| Crystal | Symmetry | Method | Average QTAIM charge of Rh [e] | Average QTAIM charge of Au [e] | Average QTAIM charge of Zn [e] |
|---|---|---|---|---|---|
| Au1 Rh2 Zn9 | No. 123 | r2SCAN meta-GGA | -0.68 | -0.86 | 0.25 |